First-principles data

r2SCAN+rVV10 on rescaled r2SCAN geometries run on CoSi in P2_13, N interstitial (N_i), under 1 bar of N2, if no compound forms (remark: not checked against measurements) finished: log₁₀ solubility of N (N/host atomic ratio) at 100 °C = -42.9, log₁₀ solubility of N (N/host atomic ratio) at 400 °C = -25.8, log₁₀ solubility of N (N/host atomic ratio) at 800 °C = -17.8
DFT-r2SCAN run on zinc-blende CdTe in F-43m, Ta on Cd's site, net spin 1 μB at charge +2 and 2 μB at charge +1 (remark: such values missed their lab check) finished: PL band width W(0 K) for electron capture by the +2 state = 0.14 eV
DD-RSH-CAM run on Al7BN8 in Cm, Bi substitutional on B (Bi_B), an ordered alloy finished: PL band width W(300 K) for electron capture by the +1 state = 0.60 eV
LC-ωPBE run on Ge3≡Ge• dangling bond near the GeO2/Ge(111) interface, 0.9 Å into the Ge from interface 2, total charge 0, reaction: Ge• + H2 → Ge-H + H (remark: one path at one site in one model; not checked against measurements) finished: ΔE of reaction, isolated reactants to isolated products = 1.21 eV